We ran DFT-LDA on the (110) facet of AuNbZr$_{2}$ (#123) (t$_{film}$ = 9.7 Å) and found that its density of states within about 0.2 eV of the Fermi energy is 1.259 states/eV per atom. We ran GGA-PBEsol on a (10$\bar{1}$0)-oriented slab of B$_{6}$MgSc$_{2}$ (thickness ≈ 14 Å, indexed as {11-20} in the underlying hexagonal cell) and found that its density of states within about 0.2 eV of the Fermi energy is 0.237 states/eV per atom.